Calculated properties

According to DD-r2SCAN, selenium substituting for oxygen (Se_{O}) in IGZO in P2/m, No. 10 (with its cations ordered, on the O site with 1 Ga + 3 In neighbours at a mean 2.15 Å, net spin 0 μB at charge +4 and 1 μB at charge +3) (remark: it has rearranged away from the named sites; one charge is never the lowest (negative U); an unsure charge correction; from an extrapolated curve; such barriers missed their lab check, and real ones can be far lower) has a classical electron-capture energy barrier from the crossing of the configuration-coordinate curves, initial charge +4 of 0.01 eV, an electron capture barrier from Marcus theory (initial charge state +4) of 0.00 eV and a Marcus-theory energy barrier to hole capture, initial charge +3 of 0.01 eV.
At the rev-vdW-DF2//r2SCAN+rVV10 level, NEtMe2 adsorbed on hydroxylated α-Al2O3(0001), with 15.3 bridging OH per nm² (coverage 0.73 per nm², intact) (remark: not checked against measurements) shows an E_ads (negative for stable adsorption) of -0.66 eV.
At the ωB97M-V/SMD//B3LYP-D4 level, aqueous Si–Si oxidation with HO2⁻ as the oxidant at the SiH2-Si edge unit of a Si(100) cluster model (ten-atom Si cage, dangling bonds saturated with hydrogen) (3 further explicit waters, etchant at 1 mol/L, multistep oxidation) (remark: this method missed its lab check) shows a Gibbs free energy barrier at 25 °C (largest rise from the reactants or any preceding minimum) of 45.0 kJ mol⁻¹, a base-10 logarithm of the per-bond Eyring rate in s⁻¹ at 25 °C and an etchant concentration of 1 mol L⁻¹ of 4.9 and an Eyring log(k2/M⁻¹ s⁻¹) per bond at 25 °C and infinite dilution of 4.9.
According to PBEsol ΔSCF on r2SCAN+rVV10 geometries, a C atom (in C4H10Al; bonded to 3 H and C; one of 2 alike) of the adsorbed product of the step O-H* + AlEt3 → O-AlEt2* + C2H6 on a-HfO2 (6.7 OH/nm²) (coverage 0.84 per nm²) (remark: not checked against measurements; one small patch, and a learned potential made the glass; the product may have lower forms) has a shift in carbon 1s binding energy from that of carbon bonded to 3 H and one C in the gas-phase AlEt3 monomer of -1.51 eV.
At the rev-vdW-DF2 level, an ordered monolayer of the phosphonic acid C8H19O3P (R-PO(OH)2 → RPO3* + H2, R = octyl) on clean Cu(100) (remark: not checked against measurements; a small difference, which magnifies errors) shows a grafting energy per additional molecule between grafting densities of 3.94 and 4.51 nm⁻² (negative = favourable) of 0.5 eV and a grafting energy per additional molecule between grafting densities of 4.51 and 5.26 nm⁻² (negative = favourable) of 3.1 eV.
According to rev-vdW-DF2, the reaction Co(EtCp)2(g) + 2/3 Si3H8(g) → CoSi2(s) + 2 cyclo[C(CHCH3)CHCHCHCH](g) + 11/3 H2(g) (remark: this method missed its lab check, putting depositions too far uphill) has an electronic contribution to the reaction energy of 0.12 eV, a ΔG_rxn (200 °C, each gas at 1 bar) of -2.60 eV, a ΔG_rxn (300 °C, each gas at 1 bar) of -3.08 eV and a ΔG_rxn (400 °C, each gas at 1 bar) of -3.57 eV.
According to ωB97X-D3(BJ), gaseous Ru(NMe2)2 (name: bis(dimethylamido)ruthenium) has a ZPE correction of 4.466 eV.
According to harmonic transition-state theory on optB88-vdW//rev-vdW-DF2, Al(CH3)2ClF* → Al(CH3)2F* + Cl* on Al/Rh-terminated RhAl(110) (remark: the same calculation in rev-vdW-DF2 missed its lab check on barriers) has a log10 k_fwd (s⁻¹) at 200 °C of 8.4, a log10 k_fwd (s⁻¹) at 300 °C of 9.2, a log10 k_fwd (s⁻¹) at 400 °C of 9.8 and a log10(k_rev/s⁻¹) at 300 °C, per site at unit coverages of 8.3.
According to PBEsol ΔSCF on r2SCAN+rVV10 geometries, a surface Al atom (bonded to 3 N, and to Cl of the adsorbate; 0.1 Å above the adsorbate-free surface's top heavy atom) beside reacted MoO2Cl2 (split into ClMoO2 (on Al and N) and Cl (on Al)) on bare AlN(10-10) (coverage 1.08 per nm²) (remark: its lab check passed, but had no case like this; other products may be lower) has an Al 2p3/2 binding energy shift relative to the substrate peak of -0.06 eV.
At the harmonic transition-state theory on RPBE//rev-vdW-DF2 level, the reaction Mo((CH3)3CN)2(N(CH3)2)2* → Mo((CH3)3CN)2(CH3NCH2)(N(CH3)2)* + H* on Mo(110) precovered with 9.1 NH per nm² (1.75 nm² cell) (remark: it may split as it lands; the layer rearranges into a higher form than its reference, and a lower one may exist; may be too fast, as any rise to the separated fragments isn't counted; the reactant is unbound in this method, so this means little) shows a log10 k_fwd (s⁻¹) at 200 °C of -39.8, a log10 k_fwd (s⁻¹) at 300 °C of -31.9 and a log10 k_fwd (s⁻¹) at 400 °C of -26.3.
At the r2SCAN+rVV10 level, an O atom (bonded to Ti of the surface; one of 3 alike) of reacted O3 (split into 3 × O (on Ti)) on clean (100) surface of TiN (coverage 0.86 per nm²) (remark: other products may be lower) shows an oxygen–titanium bond distance to the surface of 1.62 angstrom and a height z (z = 0 at the top heavy atom of the adsorbate-free surface) of 2.1 angstrom.
According to r2SCAN+rVV10, polar orthorhombic (Pca21) Hf0.5Zr0.5O2 with Ga on 6.25% of the cation sites and Ta on 6.25% of the cation sites (stress-free, one quasi-random Hf14Zr14Ga2Ta2O64 cell) has an average low-frequency dielectric constant at constant strain of 23.7, a static k value along the long a-axis at fixed strain of 20.0, a clamped static relative permittivity along b of 25.9 and a static relative permittivity εr along the polar c-axis at constant strain of 25.2.
At the PBE0-D3(BJ)//ωB97X-D3(BJ) level, the gas-phase dissociative electron attachment e⁻ + SiH(OMe)2 → Si(OMe)2 + H⁻ (remark: not checked against measurements) shows a thermochemical reaction threshold ΔE(0 K) of 1.19 eV.
At the harmonic transition-state theory on optB88-vdW//rev-vdW-DF2 level, the reaction Ta(NH3)Br2* → Ta(NH3)Br* + Br* on N-terminated ε-TaN(10-11) (remark: the same calculation in rev-vdW-DF2 missed its lab check on barriers) shows a log10 k_fwd (s⁻¹) at 200 °C of 12.0, a log10 k_fwd (s⁻¹) at 300 °C of 12.1, a log10 k_fwd (s⁻¹) at 400 °C of 12.2 and a log10(k_rev/s⁻¹) at 300 °C, per site at unit coverages of 8.9.
At the hybrid DFT (HSE06) level, the N_O defect in a-In-Ga-Zn-O with a cation ratio of In:Ga:Zn = 4:1:1 (at an O site originally bonded to Ga at 1.98 Å, In at 2.11 Å, In at 2.23 Å, In at 2.43 Å) (remark: a learned potential made the glass; not checked against measurements, and a related check on crystals missed; one site in one model) shows a (1+/1−) transition level above the valence band of 1.74 eV.
At the DFT (r2SCAN) level, Cl substituting for Sc at the coincidence interface of Al3Sc(111) with N-terminated WC-type TaN(0001) (one solute atom per 0.87 nm², matched at 1:4 surface cells, rotated by 0°, TaN strained by -1.6% and -1.6%) (remark: this method missed its lab check; an idealized interface, with no sites tried inside the TaN; the conductor would break within itself first; the fracture surfaces are metastable) shows a Rice-Wang strengthening energy per solute atom (positive = strengthening, negative = embrittling), solute remaining on the Al3Sc surface of -2.06 eV and a segregation-induced change in W_sep per unit area (solute staying on the Al3Sc fracture surface) of -0.38 J/m^2.